HSE06 predicts that W$_{3}$Mo (space group R$\bar{3}$m) has a volume of 16 Å³/atom.
PET-OMAD-S (machine-learned potential) gives Hf6CNO (space group P312) (-4.5% uniaxial strain along [1-100]) a lowest optical phonon at the zone centre (negative if imaginary) of 93.34 cm⁻¹.